DFT results

Task: estimate the HSE06 with spin–orbit coupling result for electrons in BaGe2As2 (P42mc).
Answer: highest power factor over relaxation time (300 K) 10 ×10¹⁰ W/(m K² s), highest power factor over relaxation time (600 K) 27 ×10¹⁰ W/(m K² s) and highest power factor over relaxation time (900 K) 40 ×10¹⁰ W/(m K² s)